Simulation summary

| Compound | Method | Remark | r(Ti···C) of the scissile bond in the transition structure [Å] | Magnitude of the imaginary vibrational wavenumber at the saddle point, slab kept rigid [1/cm] | Transition-state net Bader charge of the adsorbate [e] | ZPE correction to the forward barrier [eV] |
|---|---|---|---|---|---|---|
| reaction Ti(N(CH3)2)3(Cp)* → Ti(N(CH3)2)3* + (Cp)* on Al-terminated Al3Ti(110) | rev-vdW-DF2 | the barrier may be too low, as DFT didn't follow the whole path; DFT didn't follow the whole path | 3.38 | 46 | -0.82 | -0.11 |